First-principles data

When orthorhombic Mg3WN4 (space group Fmm2, #42) is calculated with r²SCAN+rVV10, the heat of formation is -0.99 eV per atom.
We ran r2SCAN on tetragonal LaIrAsO (space group P4/nmm, #129) and found that its heat of formation is -2.04 eV per atom.